Computed values

CaLaBi (Cmm2) (m/n superlattice, m = 2, n = 2) was studied in DFT (PBEsol), where its average distance from Ca to its 5 nearest neighbors equals 3.366 Å.